DFT results

HSE06 hybrid DFT run on barium manganese tin oxide (Ba2MnSnO6) (P-3m1, No. 164) finished: largest atomic spin magnetic moment = 3.050 Bohr magnetons